monoclinic Au3 Ra4 in C2/m by r²SCAN => absorption of a small sphere in water (400 to 700 nm) 57 μm²/μm³, absorption of a small sphere in water (700 to 1350 nm) 7.2 μm²/μm³
KMo(SO4)2 in P-3 by HSE06 => computed band gap 3.96 eV
HfCoZnAl in F-43m by r²SCAN => electrons per atom (filled shells, Hf 5d) 3.6, band centre from the Fermi level (filled shells, Hf 5d) -2.76 eV, electrons per atom (filled shells, Co 3d) 7.9, band centre from the Fermi level (filled shells, Co 3d) -2.10 eV, electrons per atom (filled shells, Zn 3d) 9.9, band centre from the Fermi level (filled shells, Zn 3d) -8.14 eV
monoclinic Co3 Cs2 F12 Rh1 in C2/m by r2SCAN+U => electrons per atom (filled shells, Cs 5p) 6.0, band centre from the Fermi level (filled shells, Cs 5p) -6.99 eV, electrons per atom (filled shells, Co 3d) 7.0, band centre from the Fermi level (filled shells, Co 3d) -3.45 eV, electrons per atom (filled shells, Rh 4d) 7.0, band centre from the Fermi level (filled shells, Rh 4d) -2.14 eV
cubic Fe1 Ga12 Sc4 in Im-3m by r2SCAN + SOC => orbital moments (spins along a, Sc) -0.002 μB, orbital moments (spins along a, Fe) 0.052 μB
tetragonal Ga1 Mg4 Sr5 in P4/mmm by r²SCAN => volume 35.1 Å³/atom
monoclinic Cu1 Gd1 I1 in C2/m by r2SCAN+rVV10 => volume 27.9 Å³/atom
orthorhombic Ca1 O8 Pu2 Sc1 in Pmmn by r²SCAN => electron effective mass 18.00 m_e